Computed values

formula	functional	remark	activation energy relative to the separately adsorbed reactants [eV]
CH₃C(C)CHC(C)CH* + O* → CH₃C(C)CHC(C)C* + OH* on Ru(0001)	rev-vdW-DF2	this method missed its lab check	1.74
the reaction Mo(EtCp)2* + O* → Mo(cyclo[C(CH2CH2)CHCHCHCH])(EtCp)* + OH* on Mo(110)	optB88-vdW//rev-vdW-DF2	the same calculation in rev-vdW-DF2 missed its lab check	1.62
Rh(CH₂CHCH₂)(CO)₂* + O* → Rh(CO)₂* + CH₂CH(CH₂)O* on Rh(211)	rev-vdW-DF2	this method missed its lab check; a lower path, on which other bonds change too, may exist	2.39
H₂O* + I* → HI* + OH* on Ir(111)	rev-vdW-DF2	this method missed its lab check	2.09